We ran r2SCAN on RbMnRuAs2 (I-4m2) and found that its average Bader volume of Rb is 26.3 Å³, its average Bader volume of Mn is 12.4 Å³, its average Bader volume of Ru is 19.6 Å³ and its average Bader volume of As is 27.5 Å³.

When Sr3N (P63/mcm, No. 193) is calculated with r2SCAN+rVV10, the average Bader volume of Sr is 41.7 Å³ and the average Bader volume of N is 22.8 Å³.

We ran r2SCAN on IrPt2Zn4 (Cmmm, No. 65) and found that its average Bader volume of Ir is 20.4 Å³, its average Bader volume of Pt is 19.2 Å³ and its average Bader volume of Zn is 11.9 Å³.

We ran r2SCAN on Rh4GaSb (Cmcm) and found that its average Bader volume of Rh is 15.5 Å³, its average Bader volume of Ga is 11.2 Å³ and its average Bader volume of Sb is 15.8 Å³.